Computed values

compound & symmetry & functional & reflectance at 450 nm [%] & reflectance at 550 nm [%] & reflectance at 633 nm [%] & reflectance at 650 nm [%] \\
\hline
Ba-Mg-Ag-Zn compound Ba2MgAg6Zn & C2/m, no. 12 & r²SCAN & 64 & 70 & 71 & 70 \\